First-principles data

Cs2NaZnF6 (space group Fm-3m), at 16 GPa by PBEsol (remark: without LO-TO splitting) => highest phonon wavenumber at q = 0 (without LO–TO splitting) 499 cm^-1